Computed values

Crystal & Space group & System & Functional & Remark & Result \\
\hline
Sr$_2$Au$_3$Ga$_6$ & P31m & neutral interstitial Ga (Ga$_{\mathrm{i}}$), 33-atom cell, from the pure elements & LDA & doubtful: it includes the strain energy of another functional's geometry & defect formation enthalpy ΔH$_f$ 0.47 eV \\
Pt$_{10}$CdSbSi$_2$ & I4/mmm & - & HSEsol & - & volume per atom 15.4 Å³/atom \\
GaSi$_3$C$_3$N & Pm & In incorporated on the Ga sublattice (In$_{\mathrm{Ga}}$), 1 in 4 & HSE06 & - & theoretical largest energy gap near the Fermi level 3.553 eV; theoretical gap between the highest occupied and lowest unoccupied levels 3.553 eV \\
BaZn2AlGe & I4mm & (100) surface, 13.3 Å film & HISS+SOC & - & work function 3.28 eV \\
ZrCu2Ga & P63/mmc & - & LDA & doubtful: it includes the strain energy of another functional's geometry & E$_f$ -0.38 eV per atom \\
tetragonal perovskite strontium hafnate & - & Mg incorporated on the Sr sublattice (Mg$_{\mathrm{Sr}}$), 1 in 6 & r²SCAN & doubtful: the cell's symmetry or starting geometry may have kept it from a lower structure & ⟨d⟩ from the doped site to its 8 NNs 2.589 Å \\
Sb$_2$S$_2$Se & C2/m & P incorporated on the S sublattice (P$_{\mathrm{S}}$) (3-fold site), 1 in 12 & r²SCAN+D3(BJ) & - & lattice constant a 14.57 Å; lattice constant b 3.816 Å; unit-cell parameter c 9.368 Å; ⟨d⟩ from the doped site to its 3 NNs 2.579 Å; relative change in volume per atom -2.375 % \\
Ti$_3$B$_3$N(001) slab & Cmcm & 6.0 Å film & PBEsol & - & DOS near E$_F$ (about ±0.2 eV) 0.473 states/eV per atom \\
Ag4Al3 & R3 & - & LDA & - & volume per atom 15.7 Å³/atom \\
Zr$_2$AuAl$_2$(100) slab & P4/mbm & 19.7 Å film & PBEsol & - & work function 3.82 eV \\
Zr3Pd5 & P4/mmm & (110) surface, 4.9 Å film & PET-MAD-S 1.6 (machine-learned potential) & - & E$_{surf}$ 1.56 J/m^2 \\
AuAg2In & I-4m2 & Sn substituting for In, 1 in 8 & r²SCAN & - & energy of substitution 0.42 eV \\
Ca$_2$La$_2$InSnGe$_4$ & P2/m & - & SevenNet-l3i5 (machine-learned potential) & - & volume per atom 25.7 Å³/atom \\
Pb$_5$Sn$_2$Se$_7$ & P$\bar{1}$ & In incorporated on the Sn sublattice (In$_{\mathrm{Sn}}$), 1 in 4 & PBEsol & - & lattice constant a 6.045 Å; lattice constant b 7.418 Å; unit-cell parameter c 9.579 Å; ⟨d⟩ from the doped site to its 6 NNs 2.973 Å; relative change in volume per atom -0.109 % \\
PtAl4Si & R-3m & (10-10) surface, 6.1 Å film & r²SCAN & - & DOS near E$_F$ (about ±0.2 eV) 0.327 states/eV per atom \\
cadmium iodide & - & 2D sheet & HSE06 & - & ionization energy 7.03 eV \\
Sr$_2$Ir$_5$Ge$_4$ & Fmmm & neutral Ir vacancy (V$_{\mathrm{Ir}}$) (site 1 of 3), 33-atom cell & r²SCAN & - & DOS near E$_F$ (about ±0.4 eV) 0.367 states/eV per atom \\
CsRb$_4$I$_5$(100) slab & Immm & 7.8 Å film & PET-OMat-S (machine-learned potential) & - & E$_{surf}$ 0.15 J/m^2 \\
Ge$_4$Bi$_3$InTe$_{10}$ & Pm & neutral Bi vacancy (V$_{\mathrm{Bi}}$) (site 3 of 3), 36-atom cell & LDA & - & DOS near E$_F$ (about ±0.4 eV) 0.370 states/eV per atom \\
CaLa$_3$Se$_4$ & Cmmm & neutral interstitial Se (Se$_{\mathrm{i}}$), 32-atom cell & r²SCAN & - & maximum displacement of a host atom from its unrelaxed position 0.330 Å \\
Ga$_3$SiCPN$_2$ & Pm & - & GLLB-SC & - & electron effective mass 0.24 m0 \\
cubic potassium hexabromoiridate(IV) & - & (111) surface, 11.7 Å film & HISS+SOC & doubtful: it includes the strain energy of another functional's geometry & E$_{surf}$ 0.06 J/m^2 \\
InCrO2 & R-3m & (11-20) surface, 7.5 Å film & r²SCAN & - & mean NN distance 2.007 Å; vertical distance between the film's topmost and bottommost nuclei 5.992 Å; separation of the closest pair of atoms 1.879 Å \\
Zr2RuPt3Si4 & P-4m2 & neutral Ru-on-Pt antisite (4-fold site), 30-atom cell & SOGGA11 & - & DOS near E$_F$ (about ±0.4 eV) 0.490 states/eV per atom \\
Ti$_2$CoPd(110) slab & P4/mmm & 5.9 Å film & PBEsol & - & E$_{surf}$ 2.02 J/m^2 \\
CrPO4F & C2/c & - & PBEsol & - & DOS near E$_F$ (about ±0.4 eV) 0.389 states/eV per atom; degree of spin polarisation around E$_F$ 99.97 %; largest local magnetic moment (spin contribution) 1.769 Bohr magnetons \\
Ti$_3$VC$_3$ & Cmcm & Hf incorporated on the Ti sublattice (Hf$_{\mathrm{Ti}}$) (site 2 of 2), 1 in 12 & BEEF-vdW & doubtful: it includes the strain energy of another functional's geometry & energy of substitution 0.06 eV \\
Fe2Al & I41/amd & (001) surface, 11.2 Å film & GAM & - & DOS near E$_F$ (about ±0.2 eV) 0.677 states/eV per atom; degree of spin polarisation around E$_F$ -41.99 %; largest local magnetic moment (spin contribution) 2.667 Bohr magnetons \\
α-UH2O4 & - & substitutional N on the O site (2-fold site), sublattice concentration 1/24 & BEEF-vdW & - & M$_{tot}$ per cell 0.998 Bohr magnetons; largest local magnetic moment (spin contribution) 0.542 Bohr magnetons \\
InSiTe$_3$ & P$\bar{3}$1m & Zn incorporated on the In sublattice (Zn$_{\mathrm{In}}$), 1 in 6 & r²SCAN+D3(BJ) & - & theoretical largest energy gap near the Fermi level 0.605 eV; theoretical gap between the highest occupied and lowest unoccupied levels 0.000 eV \\
AuCu5Sn3Bi3 & P3m1 & neutral Cu vacancy (site 4 of 5), 36-atom cell & r²SCAN+SOC & - & DOS near E$_F$ (about ±0.4 eV) 0.380 states/eV per atom \\
TiMo$_3$S$_7$Te & P3m1 & - & r²SCAN+rVV10 & - & DOS near E$_F$ (about ±0.4 eV) 0.183 states/eV per atom; degree of spin polarisation around E$_F$ 34.45 %; largest local magnetic moment (spin contribution) 0.475 Bohr magnetons \\